DFT results

At the DFT (PBEsol) level, KAgOsCl6 (space group P1) shows a total spin magnetic moment of the cell of 6 μ_B and a maximum atom-resolved spin moment of 1.129 μ_B.
According to HSEsol, Mg2Cr2O7 (space group C2/m) has a calculated band gap of 1.00 eV.
At the HSE06 hybrid DFT level, a neutral H interstitial in Ti2Au (space group I4/mmm) (27-atom cell) shows a density of electronic states g(E) within roughly 0.4 eV on either side of the Fermi level of 0.441 states/eV per atom.
According to vdW-DF-C09, a neutral Au vacancy (next to 7 Au, 3 In and 2 Pd) in PdAu4In (space group C2/m) (36-atom cell, from the pure elements) (remark: doubtful: it includes the strain energy of another functional's geometry) has a formation enthalpy of 1.07 eV.